Simulation summary

Al-site-doped AlN (P63mc, [Sn]/([Sn]+[Al]) = 6.25%, N_Sn = 3.0×10²¹ cm⁻³), without spin-orbit coupling, periodic arrangement of neutral dopant atoms, undoped bulk r2SCAN cell dimensions
functional: LAK on r2SCAN geometries
remark: not checked against measurements
calculated centre of gravity of the majority-spin impurity band in the band gap above the top of the valence band: 3.88 eV
calculated lowest energy of the dopant-induced majority-spin band in the gap, referenced to the top of the valence band: 3.28 eV
calculated energy above E_v of the top of the majority-spin impurity band in the band gap: 4.15 eV
fractional occupation of the majority-spin impurity band in the band gap: 100 %
Sn contribution to the majority-spin impurity band in the band gap: 32 %
total projected weight on Sn's neighbors of the in-gap impurity states in the majority spin channel: 54 %

Cl-doped 2H-WS2 (P63/mmc) with 1% of S sites substituted (3.7×10²⁰ cm⁻³), bulk layered, fixed cell of the undoped crystal (r2SCAN+rVV10), periodic neutral dopants, mirror-only m site, SOC excluded
functional: LAK on r2SCAN+rVV10 geometries
remark: not checked against measurements; another form is close in energy, and other methods may prefer it
calculated centre of gravity of the majority-spin impurity band in the band gap above the top of the valence band: 0.62 eV
calculated lowest energy of the dopant-induced majority-spin band in the gap, referenced to the top of the valence band: 0.59 eV
calculated energy above E_v of the top of the majority-spin impurity band in the band gap: 0.64 eV
fractional occupation of the majority-spin impurity band in the band gap: 100 %
Cl contribution to the majority-spin impurity band in the band gap: 11 %
total projected weight on Cl's neighbors of the in-gap impurity states in the majority spin channel: 60 %

2H-MoS2 (P63/mmc) with Fe on 4.17% of the Mo sites (7.7×10²⁰ cm⁻³), bulk layered crystal, periodic array of neutral dopants, at the undoped r2SCAN+rVV10 lattice, site symmetry mm2, no spin-orbit coupling
functional: LAK on r2SCAN+rVV10 geometries
remark: not checked against measurements; another form is close in energy, and other methods may prefer it
calculated centre of gravity of the majority-spin impurity band in the band gap above the top of the valence band: 0.57 eV
calculated lowest energy of the dopant-induced majority-spin band in the gap, referenced to the top of the valence band: 0.34 eV
calculated energy above E_v of the top of the majority-spin impurity band in the band gap: 0.80 eV
fractional occupation of the majority-spin impurity band in the band gap: 0.0 %
Fe contribution to the majority-spin impurity band in the band gap: 34 %
total projected weight on Fe's neighbors of the in-gap impurity states in the majority spin channel: 33 %